First-principles data

Compound & Space group & System & Method & Result & lab value \\
\hline
rhombohedral InGaZnO$_{4}$ & R3m, #160 & (11$\bar{2}$0) face, film 8.3 angstroms in thickness & PBE & electron affinity (EA) 4.7 eV & - \\
2H-SiC & P63mc & - & HSEsol & computed energy gap 3.1 eV & band gap = 3.33 eV (2H, indirect, exciton gap) \\